Calculations on H interstitial in amorphous Ga-Zn-O (Ga:Zn = 5:1) (174-atom cell, configuration 2, Fermi energy at the conduction band edge, ½H2 reference) with HSE06 (relaxed in HSE06) (remark: a learned potential made the glass; not checked against measurements; includes a lasting rearrangement of the glass) yield a formation energy E_f at the most favorable site for OH with two neighboring trapped electrons at charge -1 of -0.17 eV.
Calculations on the aqueous conversion of [GaF5]²⁻ (trigonal bipyramidal, singlet) to [GaF5(H2O)]²⁻ (octahedral, singlet) (balanced by liquid water) with ωB97M-V/SMD//B3LYP-D4 with no outer waters (remark: not checked against measurements) yield a Gibbs energy change under standard-state conditions at 25 °C of 10.4 kJ mol⁻¹.
Calculations on bis(cyclopentadienyl)ruthenium adsorbed on a full inhibitor layer of butanethiol (bound by BuSH → C4H9S* + ½ H2; 5.6 per nm²) on bare TiN(100) surface (supercell area of 1.78 nm²) with r²SCAN+rVV10 (remark: not checked against measurements; the reference layer relaxed to a lower form) yield a non-dissociative adsorption energy (negative if bound) of -0.46 eV.
With r²SCAN+rVV10 with HSE06 band edges, we obtain for Cl on Te's site in ZnTe [F-43m] (remark: such peaks were too low in GaN; this method missed its lab check on levels) an emission peak energy for radiative hole capture in charge state -1 of 0.80 eV.
With LAK on r²SCAN geometries, we obtain for an O atom (bonded to 2 Ga and 1 Zn at 1.83 to 1.96 Å) in a-InGaZnO4 (pristine, quenched model 8) (remark: such values missed their lab check; a learned potential made the glass) a ¹⁷O C_Q of 4.26 MHz.
With optB88-vdW//r²SCAN+rVV10, we obtain for tricarbonyl(cycloheptatriene)molybdenum adsorbed on amorphous Al2O3 with 7.2 OH per 100 Å² of surface (supercell area of 1.11 nm²) (remark: not checked against measurements; one patch of a glass that a learned potential made; the slab has a lower form) a non-dissociative adsorption energy (negative if bound) of -1.27 eV.
Calculations on an N atom (bonded to N, and to Si and Co of the surface) of intact adsorbed N2O on CoSi2(111) without adsorbates, its outer trilayer consisting of one Co plane between two Si planes (adsorption density 0.91 nm⁻²) with RPBE ΔSCF on r²SCAN+rVV10 geometries (remark: not checked against measurements; at best metastable, as a reacted form is lower) yield a ΔEB(N 1s) vs. N bonded to N in N2O(g), Φ of the adsorbate-free surface added of -4.70 eV.
With r²SCAN with half a core hole, we obtain for an O atom (neighbours Zn at 1.95 Å (which has 4 O), Zn at 1.97 Å (3 O), Zn at 2.00 Å (4 O), In at 2.30 Å (5 O); 1.88 Å from the defect) at an O vacancy (charge +2; the missing O was bonded to 1 In and 3 Zn; nearest metals In at 2.0 Å, Zn at 2.4 Å, Zn at 2.4 Å, Zn at 2.5 Å and Zn at 3.1 Å) in amorphous multicomponent oxide with In, Ga and Zn cations in a mole ratio of 1:1:4 (1 eV broadening applied, energy calibrant: measured ZnO peak) (remark: not checked against measurements; a learned potential made the glass) an O K-edge XANES peak height (absolute cross section, peak 1 of 3) of 1.25 Mb, a peak absorption cross section at the oxygen K edge (2nd peak out of 3) of 1.01 Mb and a σ_abs at the 3rd of 3 O K-edge peaks of 0.62 Mb.
With LAK, we obtain for RhTe2 [Pa-3] (r2SCAN structure) a ρ₀ × λ, isotropic constant electron mean free path of 15.1 ×10⁻¹⁶ Ω m².
With r²SCAN+rVV10, we obtain for lutetium-doped wurtzite Ga0.75Sc0.25N (4.17% of cation sites) (fully relaxed, single Ga34Sc12Lu2N48 SQS) a mass density of 5.581 g cm⁻³, an effective polar phonon frequency normal to the c axis of 538 cm⁻¹ and an effective polar optical phonon frequency parallel to the c axis of 469 cm⁻¹.
Calculations on the O2/Ru(10-15) adsorption system with r²SCAN+rVV10//rev-vdW-DF2 (remark: the same calculation in rev-vdW-DF2 missed its lab check on binding energies; some starts fell apart, so it may be short-lived) yield a ΔG_ads (harmonic approximation, 200 °C, 10 Pa) of -1.62 eV, a ΔG_ads (harmonic approximation, 300 °C, 10 Pa) of -1.38 eV and a ΔG_ads (harmonic approximation, 400 °C, 10 Pa) of -1.14 eV.
Calculations on a Zn atom (bonded to 4 O; 3.31 Å from the defect) at interstitial H (charge -1; as H on metal; nearest metals Zn at 1.8 Å, In at 1.9 Å, Ga at 2.7 Å, In at 3.2 Å and Ga at 3.2 Å) in amorphous multicomponent oxide with In, Ga and Zn cations in a mole ratio of 1:3:2 with DFT-r2SCAN (remark: not checked against measurements; a learned potential made the glass; usually not the lowest form at this charge; without the cell's charged background, about 0.2 eV higher per unit of positive charge; with the core hole its sign may differ) yield a Zn 1s binding energy shift in the initial-state approximation, relative to the Zn mean in the pristine film of -0.13 eV and an initial-state ΔBE(Zn 1s) vs. the same atom without the defect of 0.06 eV.
With r²SCAN-D4//ωB97X-D3(BJ), we obtain for the gas-phase reaction e + AlCl(OH2) → Al(OH2) + Cl⁺ + 2e (remark: not checked against measurements; a structure keeps a stray imaginary mode) a 0 K thermochemical limit for the reaction of 18.15 eV.
With r²SCAN+rVV10, we obtain for the reaction Hf-O + HF → Hf-F + H-O of one molecule with one Hf-O bond in amorphous HfO2 (at one 2.25 Å bond picked as typical, with the attacked Hf bonded to 7 O, and the leaving O to 4 Hf at angles of 94°, 102° and 125° to the bond) (remark: this method missed its lab check on reaction energies; a learned potential made the glass; other bonds change too; the search is unsure in glasses with a metal; the molecule splits at another bond first) a ΔGr (T = 25 °C, pi = 1 bar for every gas) of 0.12 eV, a ΔGr (T = 400 °C, pi = 1 bar for every gas) of 0.71 eV and a ΔGr (T = 900 °C, pi = 1 bar for every gas) of 1.48 eV.
With B2GP-PLYP-D3(BJ)//ωB97X-D3(BJ), we obtain for the gas-phase dissociative ionization e⁻ + SnMe(SiH3) → SnMe⁺ + SiH3 + 2 e⁻ (remark: not checked against measurements) a 0 K thermochemical limit for the reaction of 8.93 eV.
Calculations on the CH3CC/Mo(321) adsorption system with rev-vdW-DF2 (remark: this method missed its lab check) yield an E_f (vs. CH4(g), H2(g)) of 1.54 eV.
Calculations on the gas-phase reaction [ZnMeBr]2 → 2 ZnMeBr with ωB97M(2)//PBE0-D3(BJ) (remark: not checked against measurements) yield a 298 K dissociation enthalpy of 58.0 kJ mol⁻¹.
With LAK on r²SCAN geometries, we obtain for Ge (Fd-3m) substitutionally doped with 1.4×10²¹ cm⁻³ P (3.12 at.%) (periodically repeated neutral dopants, lattice constants fixed at the undoped r2SCAN values, no SOC, L-point conduction band edge) (remark: not checked against measurements) a free electrons per dopant of 1.
With HSE06 at r²SCAN's lattice, we obtain for C on Si's site next to interstitial N in diamond cubic Si [Fd-3m] (charge -1, Cs symmetry, local vibrational mode: the highest of 5, an asymmetric Si-N-Si stretch) a vibrational wavenumber in the harmonic approximation using a cell with 64 sites and a single k point of 1289 cm⁻¹.
Calculations on the band of the twist of NH2 bonded to Hf and N (mixed with the rock of NH2 bonded to Hf and N; bend of NH bonded to Hf and N; one mode per cell) at the reacting site after the step O-HfCl3* + N2H4 → O-HfCl2(NHNH2)* + HCl (earlier: HfCl4 binds at O-H and loses Cl as HCl) on α-cristobalite SiO2(101) with a single-silanol density of 4.9 nm⁻² (simulation cell of 1.6 nm²) with r²SCAN+rVV10 (remark: such values missed their lab check in r2SCAN+rVV10; the product may have lower forms) yield a harmonic frequency ω of 1197 cm⁻¹ and a harmonic wavenumber ν̃ of the deuterated analogue (D instead of H) of 888 cm⁻¹.
Calculations on gaseous SiOI⁺ (singlet, cation of: iodooxosilicon) with ωB97X-D3(BJ) yield a Si–O distance of 1.488 Å, a Si–I distance of 2.272 Å and an angle I-Si-O of 180 degrees.
Calculations on an O atom (neighbours Zn at 1.92 Å (which has 4 O), Zn at 2.00 Å (5 O), In at 2.02 Å (4 O); 2.41 Å from the defect) at an O vacancy holding one H (charge -1; as H on metal; the missing O was bonded to 1 Ga and 2 Zn; nearest metals Ga at 1.5 Å, Zn at 1.7 Å, Zn at 1.8 Å, Zn at 2.7 Å and Ga at 3.3 Å) in amorphous multicomponent oxide with In, Ga and Zn cations in a mole ratio of 1:3:6 with LAK ΔSCF on r²SCAN geometries (remark: not checked against measurements; a learned potential made the glass; metals trap two of the electrons, and in HSE06 such forms are almost never as stable as charge +1; without the cell's charged background, about 0.2 eV higher per unit of positive charge) yield a ΔEB(O 1s) with respect to the pristine-film O average of -0.71 eV.
Calculations on the reactant complex of the gas-phase reaction CH3CH2OH + SiH(NH2)3 → H2 + Si(NH2)3(OCH2CH3) (singlet; second reactant: a molecular model of a hydride on nitride; surface modeled: silicon nitride) with ωB97M-V//ωB97X-D3(BJ) (remark: not checked against measurements) yield an enthalpy relative to the separated reactants at 298 K of -27.1 kJ mol⁻¹.
Calculations on the etch reaction CuCl2(s) + 2 CO(g) → CuCl2(CO)2(g) of CuCl2 in its bulk form [C2/m] with HSE06-D3(BJ)//r²SCAN+rVV10 (remark: only r2SCAN+rVV10 has a lab check's verdict) yield an overall reaction energy, normalized per atom removed of 1.14 eV.
With DFT-PBEsol, we obtain for an interstitial H solute at the [1-10] Σ11 (113) symmetric tilt grain boundary in C1 NiSi2 (solute coverage of one atom per 0.72 nm²) (remark: not checked against measurements) a ground-state-site segregation energy from an interstitial site in bulk NiSi2 (negative if energetically favourable) of -1.02 eV.
Calculations on a C atom (in C2H5; bonded to 3 H and C) of reacted ZnEt2 (split into C2H5Zn (on Ge) and C2H5 (on Ge)) on bare Ge(100) in the p(2×2) buckled-dimer reconstruction (adsorption density 0.78 nm⁻²) with r²SCAN+rVV10 (remark: other products may be lower) yield a C-H bond distance of 1.09 Å, a C-C bond distance of 1.52 Å and a height along the surface normal, measured from the adsorbate-free slab's topmost heavy atom of 1.3 Å.
Calculations on a single Br atom on freestanding graphene with a pore formed by removing one C₆ ring and replacing the 6 edge atoms with N with transition-state theory on HSE06-D3(BJ) on r²SCAN+rVV10 geometries (remark: not checked against measurements; may not be converged; the atom probably desorbs more easily than it passes; rough, by a factor of ten or more; no tunnelling) yield a log_10[k(25 °C)/s⁻¹] for crossing the sheet-penetration barrier from the site where it lands of -4.2 and a log_10[k(400 °C)/s⁻¹] for crossing the sheet-penetration barrier from the site where it lands of 4.8.
With r²SCAN-D4//ωB97X-D3(BJ), we obtain for the gas-phase reaction e + CFCl2 → CCl2 + F⁺ + 2e (remark: not checked against measurements) a 0 K thermochemical limit for the reaction of 21.92 eV.
Calculations on the Cr_Si defect in 4H-CSi (most stable configuration of each charge state) with DD-r²SCAN (remark: not checked against measurements) yield a lowest eigenvalue of the elastic dipole tensor in charge state 0 (positive for lattice expansion) of 3.4 eV, an intermediate principal elastic dipole component, charge 0 (sign convention: positive = expansive) of 4.9 eV and a P1 in the 0 charge state (elastic dipole principal values ordered P1 ≥ P2 ≥ P3, positive for dilatation of the crystal) of 4.9 eV.
Calculations on the As_O defect in β-Ga2O3 [C2/m, monoclinic] (3-fold O site (bonded to 2 tetrahedral Ga), q = +1, without phonon–carrier scattering, defect density 1e20 cm⁻³) with HSE06 (partly with r²SCAN force constants) + T-matrix and Boltzmann transport (remark: the same calculation in r2SCAN missed its lab check on dopants that give free carriers; the defect's scattering is probably a little low; the longest shear waves are probably too slow) yield a mean phonon-defect scattering rate τ⁻¹ at 1 THz from the force-constant perturbation VK alone of 0.46 ns⁻¹.
With B3LYP-D4/C-PCM with no outer waters, we obtain for aqueous [Ga(NO3)(OH)(H2O)4]⁺ (octahedral, singlet, ligand bound by 1 O; ligand, in any protonation state: nitrate) a distance from the most positive H to its bonded O atom of 0.973 Å, a vibrational zero-point energy of 341.0 kJ mol⁻¹ and a coordination number of Ga of 6.
Calculations on cubic AlZr3 [Pm-3m, cubic] with DFT-HSE06 (remark: not checked against measurements) yield a ρ₀ × λ, isotropic constant electron mean free path of 14.7 ×10⁻¹⁶ Ω m².